Computed values

GFN1-xTB (tight binding) gives CSi7 (Amm2, no. 38) (uniaxial strain ∥ [010]: +0.5%) a density of states within about 0.2 eV of the Fermi energy of 0.131 states/eV per atom, an E(ε) − E(0) of 0.222 meV/atom and a σ (uniaxial, tension positive) of 0.718 GPa. GGA-PBE predicts that MnFe5Sn2Ge2 (Cm) (+3% uniaxial strain along [100]) has a total magnetic moment per atom of 1.1 μB/atom. GGA-PBE gives LuInN2 (P3m1, no. 156) a computed E_g of 0.9 eV. GGA-PBEsol predicts that CoPtPdNi (Pm, no. 6) ((001) in-plane biaxial strain of +1%) has a total magnetic moment per atom of 0.8 μB/atom. PET-MAD-S 1.6 (machine-learned potential) gives LaY (R3m) (at 4 GPa) an enthalpy with the P-6m2 phase taken as zero of 8.01 meV/atom. GGA-PBE gives a sheet of WSSe (+2.4% biaxial strain in its plane) (remark: without LO-TO splitting) a highest optical phonon frequency at Γ of 400 cm^-1. GW (G0W0 from PBE) predicts that Al2SeS (P3m1) (+0.8% biaxial strain in the (0001) plane) has a computed minimum direct band gap of 3.439 eV. GGA-PBEsol predicts that Ti5Mo2C3N4 (Cm) (-3% biaxial strain in the (001) plane) has a maximum first-shell bond length around titanium of 2.129 angstrom and an out-of-plane strain normal to (001) of 2.285 %. GGA-PBEsol predicts that Mg2CdZn3O6 (Cm) (-0.5% biaxial strain in the (001) plane) has a maximum first-shell bond length around cadmium of 2.163 angstrom and an out-of-plane strain normal to (001) of 0.750 %. GGA-PBEsol predicts that ordered Hg0.5Zn0.5S (Cm, no. 8) ((010) in-plane biaxial strain of -0.75%) has a V/N of 22 Å³/atom. LDA predicts that a freestanding sheet of TiBr3 (titanium(III) bromide) (under an in-plane biaxial strain of +1.5%) has a work function Φ of 5.0 eV. GGA-PBE predicts that Hf2Nb2MoC5 (R-3m) has a V/N of 12 Å³/atom.